Calculated properties

We ran r2SCAN on an O atom (bonded to 2 Ga and 1 Zn; 2.41 Å from the defect) at an O vacancy (charge +2; the missing O was bonded to 1 In, 1 Ga and 2 Zn; nearest metals Zn at 2.1 Å, Zn at 2.3 Å, Ga at 2.3 Å, In at 2.6 Å and Ga at 2.9 Å) in amorphous In-Ga-Zn oxide (In:Ga:Zn = 1:1:4) (remark: such values missed their lab check; a learned potential made the glass) and found that its oxygen-17 quadrupolar coupling C_Q is 4.58 MHz and its EFG asymmetry parameter η is 0.68.
When Mn substituting for Si at the (111) twin boundary in MnP-type NiSi (2.63 solute atoms per nm²) is calculated with LDA + Landauer transport (remark: the same calculation in r2SCAN missed its lab check on pure metals' clean boundaries; the solute hardly binds there; the solute's site lies off the boundary plane; the solute changed the boundary's structure; what a magnetic solute adds depends strongly on the functional; may not be converged), the RA_doped − RA_clean is 0.31 fΩ m², the RA is 1.75 fΩ m², the mean reflection coefficient for electrons is 52.2 % and the specific Landauer conductance (per unit area) is 0.2980 ×10¹⁵ S/m².
When heavily Ti-doped In2O3 (Ia-3) with 1.56% substitution on the In sublattice (4.8×10²⁰ cm⁻³) (periodically repeated neutral dopants, site with 6 O neighbors and point symmetry 2, r2SCAN lattice constants of the pristine host, no SOC) is calculated with LAK on r2SCAN geometries (remark: the same calculation in HSE06 missed its lab check; another form is close in energy, and other methods may prefer it), the shift of the absorption onset to higher energy on filling the rigid bands of the undoped host with as many electrons is 0.821 eV, the rigid-band conductivity effective mass of the pure host at the same free-electron density is 0.335 mₑ and the unscreened ħω_p (undoped host, rigid bands, same electron concentration) is 1.40 eV.
We ran PBEsol ΔSCF on HSE06 geometries on an added F atom (bonded to 1 Si at 1.65 Å; 0.6 Å into the Si from the interface) at an N vacancy with added 2 F (charge +1; 0.2 Å into the Si from the interface) in a stack of Si3N4 on (001) silicon (remark: atoms' shifts narrowly missed their lab check; one small model of the interface) and found that its Si-VBM-referenced F 1s binding energy Eb with single-line calibration to experiment is 685.94 eV.
When an O atom (bonded to 2 Ga and 1 Zn; 2.97 Å from the defect) at interstitial H (charge -1; as a hydroxyl; nearest metals Zn at 2.2 Å, Zn at 2.5 Å, Ga at 2.5 Å, Ga at 2.7 Å and Ga at 2.7 Å) in amorphous gallium-zinc oxide (2:1 Ga:Zn) is calculated with HSE06 on r2SCAN geometries (remark: such values missed their lab check; a learned potential made the glass; the structure isn't a minimum in HSE06; metals trap two of the electrons; includes a lasting rearrangement of the glass), the oxygen-17 quadrupolar coupling C_Q is 5.65 MHz.
When a 2-atom Sb cluster on bare β-Si3N4(0001) (lowest form found, unreacted with the surface) is calculated with r2SCAN+rVV10 (remark: this method missed its lab check; the surface is metastable, as it has a lower form), the energy released per atom when isolated adatoms aggregate into the cluster (positive if exothermic) is 0.69 eV, the E_(N−1) + E1 − EN (adsorbed clusters and isolated adatom) is 1.37 eV and the Eb = (E_slab + n E_atom − E_cluster/slab)/n is 3.76 eV.
We ran HSE06 on Ru_B defect in a freestanding h-BN monolayer (remark: such values missed their lab check) and found that its (+/0) CTL above the VBM is 0.47 eV, its (+1/0) transition level referenced to vacuum is -6.10 eV, its (0/-) CTL above the VBM is 3.99 eV and its (0/-1) transition level referenced to vacuum is -2.58 eV.
We ran PBEsol on r2SCAN geometries on a Zn atom occupying a Si lattice site in titanium monosilicide in Pnma, orthorhombic (remark: not checked against measurements) and found that its dissolution energy of Zn with elemental bulk Zn and Si as reference states is 1.26 eV.
When the [-12-10] step (for a miscut toward (0001)) on the (10-11) surface of cobalt metal in P6_3/mmc, hexagonal (vicinal surface: (20-23), unreconstructed, step height: one layer, terrace width: 10.0 Å, terrace termination: short d12, edge termination: lowest PBEsol energy, min. CN: 7 (Co)) is calculated with PBEsol (remark: such dipoles came out smaller than the few measured ones), the step-induced dipole moment μ per edge repeat (μ > 0 lowers the work function) is 0.136 D.
We ran PBEsol on HSE06 geometries on a Ru atom occupying a Ti lattice site in antiferrodistortive strontium titanium oxide (charge +2, spin 1, about C1 symmetry, nucleus: Sr with 12 O at 2.65 to 2.86 Å, 3.4 Å from the atom with the most spin) (remark: some of the distortion may be the host's own) and found that its ⁸⁷Sr quadrupolar coupling constant CQ is 10.2 MHz and its integrated spin magnetization in the atom's Voronoi volume is 0.004 electrons.
When the transition state of the gas-phase abstraction Ru(cymene)(chd) + CH3 → Ru(cyclo[C(CH(CH3)2)CHCHC(CH2)CHCH])(chd) + CH4 (doublet path; chd: 1,3-cyclohexadiene, cymene: p-cymene) is calculated with ωB97X-D3(BJ), the length of the C-H bond being cleaved is 1.30 Å, the C–H Mayer BO (bond being broken) is 0.55, the C-H distance (forming bond) is 1.39 Å and the MBO of the forming C–H bond is 0.51.
We ran r2SCAN on one impact of a neutral 25 eV Ar atom on initially bare monoclinic HfO2(-111), after adding 10.7 HF per nm² (perpendicular impact, aimed 1.26 Å laterally from a H atom 0.3 Å beneath the top and 1.79 Å from a F atom 0.2 Å beneath the top, 0 K slab, at the instant of greatest force on the projectile) (remark: not checked against measurements; one trajectory, not a mean) and found that its potential energy V (zero for the slab at rest with the projectile far away) is 9.59 eV.
We ran r2SCAN+rVV10 on rescaled r2SCAN geometries on Cl in an interstitial position in tungsten silicide in I4/mmm, tetragonal (p(Cl2) = 1 bar, compound formation neglected) (remark: not checked against measurements) and found that its common logarithm of the equilibrium Cl-to-host atom ratio in solid solution at 100 °C is -123.8, its common logarithm of the equilibrium Cl-to-host atom ratio in solid solution at 400 °C is -70.8 and its common logarithm of the equilibrium Cl-to-host atom ratio in solid solution at 800 °C is -46.2.
We ran HSE06 on r2SCAN geometries on Tl-doped Si3Ge (P-4m2, 1.5×10²¹ cm⁻³, 12.5% of Ge sites substituted) (ordered alloy, periodically repeated neutral dopants, lattice constants fixed at the undoped r2SCAN values, no SOC) (remark: not checked against measurements; the band is ill-defined at some k-points) and found that its Bloch character of the unfolded band at the Fermi energy is 66 %, its projection of the band onto Tl atoms at the Fermi surface is 13 % and its replaced-atom character of the undoped band at the Fermi surface is 4.2 %.
We ran PBEsol on Zn in an interstitial position in α-quartz germanium oxide (at the lowest point of the migration energy curve) (remark: a rival form or path lies close; not checked against measurements) and found that its relaxation volume at charge +2, Fermi level at the top of the valence band is 8.7 Å³ and its trace of the relaxation volume tensor for q = +2, EF at the CBM is 18.7 Å³.
We ran r2SCAN on HSE06 geometries on a Pd atom occupying a Si lattice site in 4H-carborundum (4H polytype, charge -1, spin 3/2, on the hexagonal site of Si, about C3v symmetry, nucleus: C with 3 Si at 1.84 Å and 1 Pd at 2.08 Å, 2.08 Å from the atom with the most spin, mean of 3 alike) and found that its integrated spin magnetization in the atom's Voronoi volume is 0.320 electrons.
We ran r2SCAN on a Ga atom (bonded to 5 O; 3.62 Å from the defect) at an O vacancy holding two H (charge 0; as two H on metals; the missing O was bonded to 3 Ga; nearest metals Ga at 1.7 Å, Ga at 2.1 Å, Ga at 2.9 Å, Ga at 3.2 Å and Ga at 3.5 Å) in Ga2O3 in the amorphous state (remark: such values missed their lab check; a learned potential made the glass) and found that its ⁷¹Ga quadrupolar coupling constant C_Q is -8.9 MHz and its EFG asymmetry parameter η is 0.84.
We ran transition-state theory with Eckart tunneling on PW6B95-D3(BJ)//ωB97X-D3(BJ) on the gas-phase protolysis HfFI3 + HI → HfI4 + HF (remark: the same calculation in ωB97M-V missed its lab check on rates) and found that its log10 k at 100 °C (high-pressure limit, k in cm³ molecule⁻¹ s⁻¹) is -19.6, its log10 k at 200 °C (high-pressure limit, k in cm³ molecule⁻¹ s⁻¹) is -18.4, its log10 k at 300 °C (high-pressure limit, k in cm³ molecule⁻¹ s⁻¹) is -17.6 and its log10 k at 400 °C (high-pressure limit, k in cm³ molecule⁻¹ s⁻¹) is -17.0.
When an O atom (bonded to 4 Zn at 1.90 to 1.98 Å) in amorphous Ga-Zn oxide (Ga:Zn = 1:1) (defect-free, quenched sample 4) is calculated with r2SCAN (remark: such values missed their lab check; a learned potential made the glass), the oxygen-17 quadrupolar coupling C_Q is -1.34 MHz and the EFG asymmetry parameter η is 0.68.
We ran RPBE//rev-vdW-DF2 on OOH(ads) → OH(ads) + O(ads) on the Pt(111) surface (remark: no saddle was found on the path) and found that its barrier along the proposed path, relative to the adsorbed reactant is 0.01 eV.
When V_O near the a-SiO2/a-InGaZnO4 interface, model 2 (0.5 Å into the amorphous InGaZnO4 from interface 2, total charge 0, reaction: the O vacancy + H2 → 2 H on its cations) is calculated with r2SCAN+rVV10 (remark: one path at one site in one model; not checked against measurements), the forward barrier height is 1.18 eV, the reverse barrier is 2.16 eV and the reaction energy (negative = exothermic) is -0.98 eV.
We ran DD-PBE0 on HSE06 geometries on a defect pair of a Ti atom occupying a Hf lattice site and an Y atom occupying a Hf lattice site in hafnium zirconate in Pc, monoclinic (polar orthorhombic phase, Hf and Zr in alternate (001) planes, charge 0, spin 1/2, about C1 symmetry, nucleus: Ti with 7 O at 1.87 to 2.35 Å, part of the defect, 2.14 Å from the atom with the most spin) (remark: transition-metal guests' couplings missed their lab check; a lower, rearranged state exists; the orbital term is left out, and may be large) and found that its A_dip(⁴⁷Ti) (A∥ = A_iso + 2A_dip) is -0.22 MHz.
When a K atom occupying an Al lattice site in YAl3N4 in Cm, monoclinic (chemically ordered alloy, 2a site, 4 N neighbors, mean bond length 1.95 Å) is calculated with HSE06 (remark: the host's gap may be too narrow), the (4+/3+) CTL above the VBM is 1.10 eV and the (4+/3+) CTL below the CBM is 2.63 eV.
We ran optB88-vdW on rev-vdW-DF2 geometries on an ordered monolayer of the phosphonic acid C11H23O3P (R-PO(OH)2 → RPO3H* + H*, R = undec-10-enyl, H* on a surface anion) on clean rutile TiO2 (110) surface (coverage 3.49 molecules nm⁻², 2 per surface cell) (remark: this kind of calculation missed its lab check; sensitive to the slab's thickness; such changes were mostly too negative; protons moved, so the layer isn't quite the equation's product) and found that its surface-dipole contribution to the work function change on coating (vacuum-level step, no band bending) is -1.28 eV.